DFT results

We ran DFT-r2SCAN on CsSc2F7 in P4/mmm, tetragonal and found that its calculated hydrostatic band-gap deformation potential (∂Eg/∂ ln V) is -1.40 eV, its dE_g/dP is 24.7 meV per GPa and its calculated volume deformation potential of the minimum direct band gap is 0.82 eV.